{"compound": "Hf3TiO8", "space_group": "Pmmm", "method": "DFT-LDA", "configurational energy (Immm ordering taken as zero) [meV/atom]": 13.04}